Computed values

With r²SCAN+rVV10, we obtain for KBr2F8 in #12 a minimum Br–F interatomic distance of 1.85 Å and a minimum K–F interatomic distance of 2.63 Å.
With r2SCAN, we obtain for LaCoC in P21/c a minimum Co–C interatomic distance of 1.88 Å and a minimum La–Co interatomic distance of 2.79 Å.